Zn2TeSe (#115), Se_{i} defect, optimal growth conditions for forming the defect
functional: r2SCAN+rVV10 with HSE06 band edges
remark: further charges may be stable
formation energy with the Fermi level at midgap: 2.15 eV

Chevrel-phase YMo6S8 (11-20), top layer a half-occupied layer of S, then a half-occupied layer of S and Mo
functional: r2SCAN
work function φ: 5.2 eV

A-type Y2O3 (#164), O_{i} defect, optimal growth conditions for forming the defect
functional: r2SCAN with HSE06 band edges
formation energy with the Fermi level at midgap: 1.08 eV

La2MgRuO6 (10-11) (#148), top layer a half-occupied layer of Ru, then O
functional: r2SCAN
change in distance of the outermost Ru atoms from the slab midplane on relaxation: -0.45 Å

HfZrO4 (#115), Hf_{i} defect
functional: r2SCAN with HSE06 band edges
remark: further charges may be stable
(2+/4+) thermodynamic transition level above the valence band edge: 3.66 eV
(2+/4+) thermodynamic transition level below the conduction band edge: 2.30 eV
(+/2+) thermodynamic transition level above the valence band edge: 4.51 eV
(+/2+) thermodynamic transition level below the conduction band edge: 1.45 eV
(0/+) thermodynamic transition level above the valence band edge: 4.51 eV
donor ionization energy (0/+): 1.45 eV

VPS4 (11-1) (#12), top layer S, then S, P and V, from the bulk band edges
functional: HSE06
ionisation energy: 6.7 eV

SiC, Cu_{i} diffusion, 3C, singly positive
functional: r2SCAN
remark: this method missed its lab check
three-dimensional diffusion barrier: 1.72 eV

BaSi6ON8 (110) (#44), top layer a half-occupied layer of Ba, then N, from the bulk band edges
functional: HSE06
ionisation energy: 5.5 eV

AcSF (#129), N_{S} defect
functional: DD-RSH-CAM
(2+/3+) thermodynamic transition level above the valence band edge: 0.43 eV
(2+/3+) thermodynamic transition level below the conduction band edge: 3.15 eV
(+/2+) thermodynamic transition level above the valence band edge: 2.03 eV
(+/2+) thermodynamic transition level below the conduction band edge: 1.55 eV
(0/+) thermodynamic transition level above the valence band edge: 2.08 eV
donor ionization energy (0/+): 1.50 eV

Cu2Zn0.25Fe0.75GeS4 (#121), random solid solution
functional: r2SCAN
average zinc–sulfur nearest-neighbour (NN) separation: 2.35 Å
average iron–sulfur nearest-neighbour (NN) separation: 2.32 Å

LaSbO4 (#14), Eu_{La} defect, optimal growth conditions for forming the defect
functional: r2SCAN with HSE06 band edges
E_form at the VBM (q = +1): -0.58 eV
E_form at the VBM (q = 0): 0.28 eV
E_form at the VBM (q = -1): 3.80 eV
E_form at the VBM (q = -2): 8.96 eV

Ca3Fe4V6O24 (010) (#2), top layer O, then FeO2, from the bulk band edges
functional: r2SCAN+U
ionisation energy: 7.3 eV

diamond cubic Si (Fd-3m), Ga on Si's site next to interstitial Cr
functional: r2SCAN
pairing energy for Ga_{Si}′ + Cr_{i}^{•} → (Ga_{Si}–Cr_{i})^{×} (isolated defects minus complex): 0.58 eV

Sc6PS5 (C2/m), (131) surface, ending in Sc6PS5 over Sc6PS5
functional: r2SCAN
surface energy γ: 0.7 J/m^2

Ag2MgSiTe4 (#121), Mg_{Ag} defect, optimal growth conditions for forming the defect
functional: r2SCAN+rVV10 with HSE06 band edges
formation energy with the Fermi level at midgap: 0.62 eV

Pd2Si (#189), Mo as a dilute alloying solute
functional: r2SCAN
remark: it replaces Pd; with a chemical potential of -1.02 eV for the replaced atom
solution enthalpy referenced to the pure solute element: 0.70 eV